Calculated properties

Compound & Case & Theory & Remark & log10(kf/s⁻¹) with zero-point energy correction at 125 °C & log10(kf/s⁻¹) with zero-point energy correction at 400 °C & log10(k_reverse [s⁻¹]) at 125 °C, incl. ZPE & log10(k_reverse [s⁻¹]) at 400 °C, incl. ZPE \\
\hline
Ge dangling bond backed by two Si and one Ge near the interface of SiO2 on relaxed Si0.5Ge0.5(001) & 0.5 Å into the Si0.5Ge0.5 from interface 2, total charge +1, reaction: Ge-H + H on an anion → bare Ge + H2 & HISS + transition-state theory with a kT/h prefactor & one path at one site in one model; the same calculation in HSE06 missed its lab check & 5.1 & 8.5 & 7.9 & 10.2 \\